Lu₂CrH₆ in Fm3̄m, cubic was studied in r2SCAN shifted to the HSE06 gap, where its α at 589 nm (direct transitions only) equals 12 per μm and its ideal solar conversion efficiency of a 0.5 micron thick PV cell without phonon-assisted absorption equals 28.3 %.